1. BaB2O4 (P21/c): r²SCAN theoretical bandgap energy 5.22 eV; vs measured: BaB2O4 (β, R3c): band gap = 6.2 eV (single crystal, 298 K, direct)